Computed values

rev-vdW-DF2 gives CH3OH adsorbed on the Al-terminated (110) surface of γ-TiAl (remark: this method missed its lab check on binding energies) a harmonic free energy of adsorption at 10 Pa (200 °C) of 0.45 eV, a harmonic free energy of adsorption at 10 Pa (300 °C) of 0.68 eV and a harmonic free energy of adsorption at 10 Pa (400 °C) of 0.91 eV.
RPBE//rev-vdW-DF2 predicts that AlClF2 adsorbed on Al/Ni-terminated NiAl(110) (remark: the same calculation in rev-vdW-DF2 missed its lab check on binding energies) has a harmonic free energy of adsorption at 10 Pa (200 °C) of 0.17 eV, a harmonic free energy of adsorption at 10 Pa (300 °C) of 0.43 eV and a harmonic free energy of adsorption at 10 Pa (400 °C) of 0.69 eV.
optB88-vdW//rev-vdW-DF2 gives Al(CH2CHCH2)(C2H5)2 adsorbed on Al/Co-terminated CoAl(110) (remark: the same calculation in rev-vdW-DF2 missed its lab check on binding energies; a bond is so stretched that an adsorbate may be little more than its pieces) a harmonic free energy of adsorption at 10 Pa (200 °C) of -1.36 eV, a harmonic free energy of adsorption at 10 Pa (300 °C) of -1.07 eV and a harmonic free energy of adsorption at 10 Pa (400 °C) of -0.78 eV.
optB88-vdW//rev-vdW-DF2 predicts that CH3Cl adsorbed on Ni-terminated δ-Ni2Si(100) (axes b < a < c) (remark: the same calculation in rev-vdW-DF2 missed its lab check on binding energies) has a harmonic free energy of adsorption at 10 Pa (200 °C) of 0.30 eV, a harmonic free energy of adsorption at 10 Pa (300 °C) of 0.52 eV and a harmonic free energy of adsorption at 10 Pa (400 °C) of 0.73 eV.
optB88-vdW//rev-vdW-DF2 gives CH3Cl* on Si-terminated C54-TiSi2(111) (remark: the same calculation in rev-vdW-DF2 missed its lab check on binding energies) a harmonic free energy of adsorption at 10 Pa (200 °C) of 0.76 eV, a harmonic free energy of adsorption at 10 Pa (300 °C) of 0.97 eV and a harmonic free energy of adsorption at 10 Pa (400 °C) of 1.18 eV.
r2SCAN+rVV10//rev-vdW-DF2 predicts that SiI3OH adsorbed on the Si-terminated Mo3Si(110) surface (remark: the same calculation in rev-vdW-DF2 missed its lab check on binding energies) has a harmonic free energy of adsorption at 10 Pa (200 °C) of -0.84 eV, a harmonic free energy of adsorption at 10 Pa (300 °C) of -0.55 eV and a harmonic free energy of adsorption at 10 Pa (400 °C) of -0.27 eV.
RPBE//rev-vdW-DF2 gives CH3C(CH2)NCCH2 adsorbed on Si-terminated CoSi2(111) (remark: the same calculation in rev-vdW-DF2 missed its lab check on binding energies) a harmonic free energy of adsorption at 10 Pa (200 °C) of 0.32 eV, a harmonic free energy of adsorption at 10 Pa (300 °C) of 0.62 eV and a harmonic free energy of adsorption at 10 Pa (400 °C) of 0.93 eV.
optB88-vdW//rev-vdW-DF2 predicts that Pt(CH3)2(cod) adsorbed on Si-terminated PtSi(011) (axes b < a < c) (cod: 1,5-cyclooctadiene) (remark: the same calculation in rev-vdW-DF2 missed its lab check on binding energies) has a harmonic free energy of adsorption at 10 Pa (200 °C) of -0.68 eV, a harmonic free energy of adsorption at 10 Pa (300 °C) of -0.38 eV and a harmonic free energy of adsorption at 10 Pa (400 °C) of -0.09 eV.
optB88-vdW//rev-vdW-DF2 predicts that Ru(C6H6)(chd) adsorbed on Ru(0001) (chd: 1,3-cyclohexadiene) (remark: the same calculation in rev-vdW-DF2 missed its lab check on binding energies) has a harmonic free energy of adsorption at 10 Pa (200 °C) of -0.34 eV, a harmonic free energy of adsorption at 10 Pa (300 °C) of -0.07 eV and a harmonic free energy of adsorption at 10 Pa (400 °C) of 0.20 eV.
RPBE//rev-vdW-DF2 gives Mo(321) with adsorbed MoOCl4 (remark: the same calculation in rev-vdW-DF2 missed its lab check on binding energies) a harmonic free energy of adsorption at 10 Pa (200 °C) of -3.26 eV, a harmonic free energy of adsorption at 10 Pa (300 °C) of -2.99 eV and a harmonic free energy of adsorption at 10 Pa (400 °C) of -2.71 eV.
r2SCAN+rVV10//rev-vdW-DF2 gives Al(CH3)ClF adsorbed on the Al-terminated RuAl(100) surface (remark: the same calculation in rev-vdW-DF2 missed its lab check on binding energies) a harmonic free energy of adsorption at 10 Pa (200 °C) of -1.13 eV, a harmonic free energy of adsorption at 10 Pa (300 °C) of -0.84 eV and a harmonic free energy of adsorption at 10 Pa (400 °C) of -0.56 eV.
r2SCAN+rVV10//rev-vdW-DF2 predicts that Hacac adsorbed on Ir(111) (Hacac: acetylacetone (enol)) (remark: the same calculation in rev-vdW-DF2 missed its lab check on binding energies) has a harmonic free energy of adsorption at 10 Pa (200 °C) of -0.49 eV, a harmonic free energy of adsorption at 10 Pa (300 °C) of -0.18 eV and a harmonic free energy of adsorption at 10 Pa (400 °C) of 0.12 eV.
r2SCAN+rVV10//rev-vdW-DF2 gives Si-terminated hexagonal MoSi2(10-11) with adsorbed MoO2Cl2 (remark: the same calculation in rev-vdW-DF2 missed its lab check on binding energies) a harmonic free energy of adsorption at 10 Pa (200 °C) of -2.36 eV, a harmonic free energy of adsorption at 10 Pa (300 °C) of -2.08 eV and a harmonic free energy of adsorption at 10 Pa (400 °C) of -1.79 eV.
rev-vdW-DF2 predicts that SiBr2I2 adsorbed on Si-terminated tetragonal WSi2(112) (remark: this method missed its lab check on binding energies; an adsorbate has partly split; a pose with a barely broken bond is lower; some starts fell apart, so it may be short-lived) has a harmonic free energy of adsorption at 10 Pa (200 °C) of 0.03 eV, a harmonic free energy of adsorption at 10 Pa (300 °C) of 0.29 eV and a harmonic free energy of adsorption at 10 Pa (400 °C) of 0.54 eV.
r2SCAN+rVV10//rev-vdW-DF2 gives W(110) with adsorbed HBr (remark: the same calculation in rev-vdW-DF2 missed its lab check on binding energies) a harmonic free energy of adsorption at 10 Pa (200 °C) of 0.50 eV, a harmonic free energy of adsorption at 10 Pa (300 °C) of 0.70 eV and a harmonic free energy of adsorption at 10 Pa (400 °C) of 0.91 eV.
RPBE//rev-vdW-DF2 gives Al(CH3)2F adsorbed on the Al/Ir-terminated IrAl(110) surface (remark: the same calculation in rev-vdW-DF2 missed its lab check on binding energies) a harmonic free energy of adsorption at 10 Pa (200 °C) of 0.37 eV, a harmonic free energy of adsorption at 10 Pa (300 °C) of 0.66 eV and a harmonic free energy of adsorption at 10 Pa (400 °C) of 0.95 eV.